B3 N5 Sb2 [R3m, rhombohedral] by GGA-PBEsol → density 6.082 g cm⁻³, average nearest-neighbour interatomic distance 1.723 Å, lattice constant a 2.838 Å, unit-cell edge length c 40.62 Å, mean distance between the antimony site and the 4 closest atoms 2.188 Å
La1 O6 Sc2 Y1 [P-6m2, hexagonal], +3% uniaxial deformation along [1-100] by PET-OMAD-S (machine-learned potential) → strain energy per atom 5.741 meV atom⁻¹, axial stress under uniaxial loading (tensile positive) 4.080 GPa
Ba1 Fe2 I2 P2 [Immm, orthorhombic] by GGA-PBEsol (remark: doubtful) → density of states within about 0.2 eV of the Fermi energy 0.379 states/eV per atom, spin polarization near the Fermi level 1.31 %
ordered ZrS1.5Se0.5, two-dimensional crystal by GGA-PBEsol (remark: doubtful) → ionization potential (IP) 6.20 eV
As1 Ga1 In1 Sb1 [Pmm2, orthorhombic], biaxially strained by -3% in the (001) plane by PET-MAD-S 1.6 (machine-learned potential) → average volume per atom 27.7 Å^3/atom
beta-cristobalite silica [Fd-3m, cubic], -2.4% uniaxial deformation along [001] by Vashishta (force field) → strain energy per atom 1.133 meV atom⁻¹, axial stress under uniaxial loading (tensile positive) -0.820 GPa
B1 In1 N2 [P3m1, trigonal] by r²SCAN → calculated minimum direct band gap 1.096 eV
Pd1 Si2 Ti1 [Pmc2_1, orthorhombic], -2.4% uniaxial deformation along [001] by r²SCAN → average volume per atom 14.6 Å^3/atom
B2 ZrRu, biaxially strained by -2.4% in the (001) plane by r²SCAN → density of states within about 0.2 eV of the Fermi energy 0.295 states/eV per atom, mean carrier speed at the Fermi energy 7.111 10⁵ m/s, strain energy per atom 25.40 meV atom⁻¹, mean in-plane stress (negative in compression) -10.02 GPa
BaSrZr2O6 [Pmm2] by GGA-PBE (remark: doubtful: it includes the strain energy of another functional's geometry) → E_form -3.25 eV/atom
Ge2SSe [Pmm2] by revPBE → average volume per atom 23.0 Å^3/atom
MgGeO3 [C2/m], -0.75% uniaxial strain along [100] by GGA-PBE → lattice constant a 12.78 Å, cell parameter along the b axis 3.072 Å, unit-cell edge length c 5.854 Å, density 4.277 g cm⁻³, average nearest-neighbour interatomic distance 1.821 Å, minimum first-shell distance around Ge 1.732 Å; vs observed: unstrained MgGeO3 (ilmenite, R-3): density = 4.97 g/cm³
hcp Ru [P63/mmc], +0.75% biaxial strain in the (0001) plane by r²SCAN → (0001) out-of-plane strain -0.427 %
Hf2 Mo1 Si4 Ta1 [Pmm2, orthorhombic] by SevenNet-l3i5 (machine-learned potential) (remark: doubtful: it relaxed to a cell whose proportions differ from the given one's by over 8%) → average volume per atom 16.9 Å^3/atom
Mo2 Nb1 Si4 Ta1 [Pmmm, orthorhombic] by GGA-PBEsol → average volume per atom 14.8 Å^3/atom
Mn2SeSO8 [Amm2], -1% biaxial strain in the (001) plane by GGA-PBE → mh* (harmonic average over directions) 1.201 m₀, largest atomic spin magnetic moment 4.508 μ_B, strain energy per atom 1.217 meV atom⁻¹, mean in-plane stress (negative in compression) -1.225 GPa
Sn2TiMo2S10 [P-3m1] by LDA (remark: doubtful: it includes the strain energy of another functional's geometry) → E_form -0.79 eV/atom
α-quartz germanium dioxide [P3_221, trigonal] by PET-OMat-S (machine-learned potential) → bulk modulus K 38 GPa; vs observed: bulk modulus = 34.3 GPa (quartz structure, isothermal, no pressure derivative given, static compression)
cubic Laves phase CaPt2, at a pressure of 1.5 GPa by optB88-vdW → density of states within about 0.2 eV of the Fermi energy 0.676 states/eV per atom
FeCl2 [C2/m], -3% biaxial strain in the (001) plane by rev-vdW-DF2 (remark: not the ground state) → calculated bandgap 0.00 eV
ordered GeS0.25Se0.75 [Pm, monoclinic], under uniaxial strain of +1% in the [001] direction, other dimensions fixed by LDA → me* 0.24 m₀
2H-CuInO2 [P63/mmc], -1.6% biaxial strain in the (11-20) plane by PET-MAD-S 1.6 (machine-learned potential) → strain energy per atom 5.877 meV atom⁻¹, mean in-plane stress (negative in compression) -4.364 GPa
germanium selenide, two-dimensional crystal, +1.5% in-plane biaxial strain by GGA-PBE → softest optical mode frequency at q = 0 (negative if unstable) 13.01 cm⁻¹
Al1 As1 In2 N2 [P3m1, trigonal] by GGA-PBE → average volume per atom 18.1 Å^3/atom
ordered In0.5Ga0.5N [Cm, monoclinic], -0.8% uniaxial deformation along [100] by GFN1-xTB (tight binding) → strain energy per atom 0.272 meV atom⁻¹, axial stress under uniaxial loading (tensile positive) -0.770 GPa
Ge1 Si1 Ti1 [C2/c, monoclinic], +1.5% uniaxial deformation along [100] by GGA-PBE → lattice constant a 5.008 Å, cell parameter along the b axis 8.458 Å, unit-cell edge length c 5.003 Å, density 5.372 g cm⁻³, average nearest-neighbour interatomic distance 2.592 Å, minimum first-shell distance around Si 2.586 Å
O9 Pb3 Sn1 Ti2 [P4/mmm, tetragonal] by MACE-MPA-0 (machine-learned potential) → average volume per atom 13.0 Å^3/atom
Hf1 N1 W1 [P31m, trigonal], biaxially strained by +2.4% in the (11-20) plane by r²SCAN (remark: doubtful) → strain energy per atom 23.79 meV atom⁻¹
Bi1 C2 Ta1 [R3m, rhombohedral] by PET-OMat-S+D3(BJ) (machine-learned potential) (remark: doubtful: the cell is unstable against strain in DFT) → elastic tensor component C11 189.0 GPa, elastic tensor component C12 89.71 GPa, elastic tensor component C13 30.70 GPa, elastic tensor component C33 61.64 GPa, elastic tensor component C44 -13.11 GPa
W2TiRuO8 [Pm], +1% biaxial strain in the (001) plane by PET-OMAD-S (machine-learned potential) → strain energy per atom 1.799 meV atom⁻¹, mean in-plane stress (negative in compression) 2.509 GPa
Pb1 Se3 V1 [Pm-3m, cubic] by r2SCAN+rVV10 (remark: not the ground state) → density of states within about 0.2 eV of the Fermi energy 0.799 states/eV per atom, spin polarization near the Fermi level 71.47 %
Hf1 S1 Se1 [P3m1, trigonal], biaxially strained by -1.5% in the (0001) plane by PBE0 → calculated bandgap 1.66 eV